Simulation summary

Compound, Space group, Method, net spin moment [μB per atom]
Hf7TeO16, P21, DFT (r2SCAN), 0.00